First-principles data

NaSr2Ta3O9 (P-3m1) by PBEsol => density of states within about 0.4 eV of the Fermi level 0.190 states/eV per atom
Mn3B2 (manganese boride) (No. 127), (101) surface plane, t_film = 3.8 Å by HSE06 => density of states within about 0.2 eV of the Fermi level 0.242 states/eV per atom, spin polarisation near the Fermi level -2.11 %, largest spin moment on one atom 3.739 μB
MnTe2 (manganese telluride) (No. 63), neutral vacancy on the manganese sublattice, 24 atoms/cell by rVV10 => density of states within about 0.4 eV of the Fermi level 0.391 states/eV per atom, spin polarisation near the Fermi level 8.60 %, net spin moment of the cell 3.226 μB, largest spin moment on one atom 3.214 μB
BaCa3Pd2O6 (barium calcium palladium oxide) (No. 5) by revTPSS (remark: doubtful: it includes the strain energy of another functional's geometry) => energy of mixing from Ba2PdO3 and Ca2PdO3 in the Immm structure 39.42 meV/atom